DFT results

- one Zn atom on unsupported monolayer h-BN with a hole formed by removing one N and its three neighbours, its 6 rim atoms each bonded to one H: RPBE on r2SCAN+rVV10 geometries (remark: not checked against measurements) barrier to cross the sheet from its landing position 1.88 eV
- glassy InGaZnO4, O atom (bonded to 3 In and 1 Zn; 3.17 Å from the defect) at an O vacancy holding two H (charge 0; as two H on metals; the missing O was bonded to 2 In and 1 Zn; nearest metals In at 2.0 Å, In at 2.4 Å, Zn at 3.2 Å, Ga at 3.3 Å and Ga at 3.6 Å): LAK on r2SCAN geometries (remark: such values missed their lab check; a learned potential made the glass) ¹⁷O quadrupolar coupling constant C_Q -1.94 MHz
- adsorbed CH3CHCHC(CH3)O on Mo(110): r2SCAN+rVV10//rev-vdW-DF2 (remark: the same calculation in rev-vdW-DF2 missed its lab check) adsorption energy (negative values indicate binding) -3.42 eV, formation energy (gas-phase references: CH4, H2O, H2) 2.66 eV
- the gas-phase reaction SiPhCl3 → SiCl3 + Ph: PBE0-D3(BJ) (remark: not checked against measurements) bond dissociation enthalpy (BDE) at 298 K 411.1 kJ mol⁻¹, entropy change of the reaction at 298 K and 1 bar 180 J/(mol K)
- the reaction HMe-amd* → Me-amd* + H* on Si-terminated MnP-type RhSi(011) (axes b < a < c), HMe-amd: N,N'-dimethylacetamidine, Me-amd: N,N'-dimethylacetamidinate: rev-vdW-DF2 (remark: this method missed its lab check) activation energy from the adsorbed reactant 0.71 eV, transition-state energy relative to the gas-phase reactant -1.37 eV
- solution-phase reaction H2O2 + SiH(GeH3)(SiH3)2 → H2O + SiH(GeH3)(SiH3)(OSiH3) (solvent: water), pure water as a continuum only, non-dissociated solutes at 1 mol/L: PBE0-D3(BJ)/SMD//B3LYP-D4 (remark: checked against only a few measurements) Gibbs free energy change for the reaction at 25 °C -453.1 kJ mol⁻¹
- Si(100)-(2×1), with one Cl on each dimer atom, etch step (*Ge)(*Si)(*SiCl)SiCl + HCl(g) → (*Ge)(*Si)SiCl2 + *SiHCl (HCl breaking the Si-Si dimer bond; Ge in place of one of the site's Si neighbours), 1.18 nm² cell: r2SCAN+rVV10 ΔZPE of activation from the adsorbed state -0.04 eV, zero-point energy correction to the transition-state energy, relative to the separated reactants -0.02 eV, zero-point energy contribution to the adsorption energy prior to reaction 0.02 eV, zero-point contribution to the reaction energy, referenced to the separated reactants and taken to the product 0.07 eV
- nitrogen incorporated in place of oxygen in an amorphous oxide of In, Ga and Zn in the atomic ratio 1:4:1, O site originally coordinated by Ga (1.91 Å), Zn (1.92 Å) and In (2.44 Å), EF at the CBM, referenced to ½N2 and ½O2: DFT-r2SCAN (remark: a learned potential made the glass; not checked against measurements, and a related check on crystals missed; a single hole may be bound too weakly; one site in one model) E_f (q = 0) 4.30 eV